Crystal & Symmetry & Case & Functional & Remark & Seebeck coefficient at 900 K and a carrier concentration of 1e+18 cm⁻³ [μV K⁻¹] & Seebeck coefficient at 900 K and a carrier concentration of 1e+19 cm⁻³ [μV K⁻¹] & Seebeck coefficient at 900 K and a carrier concentration of 1e+20 cm⁻³ [μV K⁻¹] & Seebeck coefficient at 900 K and a carrier concentration of 1e+21 cm⁻³ [μV K⁻¹] \\
\hline
Rb$_7$Au$_5$O$_2$ & Immm, orthorhombic & p-type carriers & r2SCAN+SOC & The undoped crystal's own electrons and holes change the coefficient by 10 μV/K or more up to 10¹⁸ per cm³ at 600 K and up to 10²⁰ at 900 K, and the second set's often at heavier doping and lower temperature too. Those values, of which some even have their sign reversed, hang on the gap, and on giving electrons and holes the same relaxation time. r2SCAN usually makes a gap too narrow & -430 & -101 & 306 & 115 \\